Calculated properties

orthorhombic Pmc2₁ MgZnO2 with Zr at 1.3×10²¹ cm⁻³ on 6.25% of Mg sites (ordered alloy, periodic array of neutral dopants, at the undoped r2SCAN lattice, site symmetry m) was studied in r2SCAN (remark: not checked against measurements), where its mean radius R1 of the first coordination shell of Zr equals 1.986 Å, its min. NN distance of Zr equals 1.983 Å, its maximum Zr–ligand bond length equals 1.994 Å, its Zr off-centering distance equals 0.11 Å and its mean nearest-neighbour distance at the substitution site in the pristine host equals 1.964 Å. Within r2SCAN, GaAs (space group F-43m) doped with Zr to 1.4×10²¹ cm⁻³ (6.25% substitution of Ga) (periodically repeated neutral impurity with -43m point symmetry, at the pure host's r2SCAN lattice constants) (remark: not checked against measurements) is found to have a mean radius R1 of the first coordination shell of Zr of 2.595 Å, a Zr off-centering distance of 0.00 Å, a supercell magnetic moment per dopant atom of 0.94 Bohr magnetons and a mean nearest-neighbour distance at the substitution site in the pristine host of 2.454 Å.